DFT results

[DD-r2SCAN] HfZrO4 (Pc), Cr on Hf's site, net spin 2 μB at charge 0 and 3 μB at charge -1 (remark: such values missed their lab check): vertical emission energy if radiative (electron capture at charge 0) = 3.14 eV, vertical photoionization energy (electron release from charge -1) = 5.70 eV
[DFT-r2SCAN] argutite (germanium dioxide), W substituting for Ge (WGe), net spin 0 μB at charge +2 and 1 μB at charge +1 (remark: such energies were too low in their lab check): vertical emission energy if radiative (electron capture at charge +2) = 0.93 eV, vertical photoionization energy (hole release from charge +2) = 1.58 eV
[DD-r2SCAN] 4H-silicon carbide, vacancy on the Si sublattice paired with P substituting for Si (VSi–PSi), on the hexagonal site of Si and the quasi-cubic site of Si, net spin 2 μB at charge -1 and 1 μB at charge -2 (remark: such values missed their lab check): vertical emission energy if radiative (electron capture at charge -1) = 0.66 eV, vertical photoionization energy (electron release from charge -2) = 1.37 eV, vertical emission energy if radiative (hole capture at charge -2) = 2.13 eV, vertical photoionization energy (hole release from charge -1) = 2.85 eV
[DFT-HSE06] cubic carbon (Fd-3m), H in an interstitial position paired with Ge on a lattice site (H_i–Ge_C), net spin 0 μB at charge +1 and 1 μB at charge 0 (remark: it has rearranged away from the named sites; the pair isn't bound at some charges; such energies were too low in their lab check): vertical emission energy if radiative (electron capture at charge +1) = 3.23 eV, vertical photoionization energy (electron release from charge 0) = 4.06 eV, vertical emission energy if radiative (hole capture at charge 0) = 1.24 eV, vertical photoionization energy (hole release from charge +1) = 2.06 eV
[HISS] baddeleyite-type hafnium oxide, Lu substituting for Hf paired with In substituting for Hf (LuHf–InHf), net spin 1 μB at charge -1 and 0 μB at charge -2, in a metastable form at charge -1 (remark: one charge is never the lowest (negative U); the pair isn't bound at some charges; such values missed their lab check): vertical emission energy if radiative (electron capture at charge -1) = 3.88 eV
[HISS] sapphire (alumina), N substituting for O (NO), net spin 0 μB at charge +3 and 1 μB at charge +2 (remark: it has rearranged away from the named sites; a lower electronic state was found; such values missed their lab check): vertical emission energy if radiative (electron capture at charge +3) = 2.17 eV, vertical photoionization energy (hole release from charge +3) = 7.28 eV
[DD-r2SCAN] gallium nitride, vacancy on the N sublattice paired with Mn substituting for Ga (VN–MnGa), net spin 4 μB at charge +3 and 3 μB at charge +2 (remark: a lower electronic state was found; such values missed their lab check): vertical emission energy if radiative (electron capture at charge +3) = 2.27 eV, vertical photoionization energy (hole release from charge +3) = 1.42 eV
[HISS] aluminum nitride, vacancy on the Al sublattice paired with Sc substituting for Al (VAl–ScAl), net spin 2 μB at charge -1 and 1 μB at charge -2 (remark: such values missed their lab check): vertical emission energy if radiative (electron capture at charge -1) = 2.80 eV, vertical photoionization energy (electron release from charge -2) = 4.60 eV, vertical emission energy if radiative (hole capture at charge -2) = 2.01 eV, vertical photoionization energy (hole release from charge -1) = 3.81 eV
[HISS] monoclinic IGZO (P2/m), F in an interstitial position paired with Sn substituting for Ga (F_i–Sn_Ga), with its cations ordered, net spin 1 μB at charge +1 and 0 μB at charge 0 (remark: such values missed their lab check): vertical emission energy if radiative (electron capture at charge +1) = 0.87 eV, vertical photoionization energy (hole release from charge +1) = 3.17 eV
[DFT-HSE06] monoclinic zirconia (P21/c), Mg substituting for Zr (MgZr), net spin 1 μB at charge +1 and 0 μB at charge 0 (remark: the same atoms are lower as another defect; such energies were too low in their lab check): vertical emission energy if radiative (electron capture at charge +1) = 3.11 eV
[DFT-HSE06] zinc oxide, H in an interstitial position paired with F substituting for O (H_i–F_O), net spin 1 μB at charge +1 and 0 μB at charge 0 (remark: one charge is never the lowest (negative U); the pair isn't bound at some charges; such energies were too low in their lab check): vertical emission energy if radiative (electron capture at charge +1) = 0.16 eV, vertical photoionization energy (electron release from charge 0) = 2.43 eV, vertical emission energy if radiative (hole capture at charge 0) = 0.12 eV, vertical photoionization energy (hole release from charge +1) = 2.39 eV
[DD-r2SCAN] silicon, N in an interstitial position paired with Bi on a lattice site (N_i–Bi_Si), net spin 1 μB at charge +1 and 0 μB at charge 0 (remark: such values missed their lab check): vertical emission energy if radiative (electron capture at charge +1) = 0.42 eV, vertical photoionization energy (electron release from charge 0) = 1.10 eV, vertical emission energy if radiative (hole capture at charge 0) = 0.05 eV, vertical photoionization energy (hole release from charge +1) = 0.73 eV